Simulation summary

YMg2Rh4Sn (R-3m) / DFT (r2SCAN) / plasma frequency 3.68 eV / rms Fermi velocity 6.02 ×10⁵ m/s / resistivity times mean free path 23.2 ×10⁻¹⁶ Ω m² / lowest plasma frequency 3.54 eV / highest plasma frequency 3.75 eV / resistivity times mean free path along best axis 22.5 ×10⁻¹⁶ Ω m²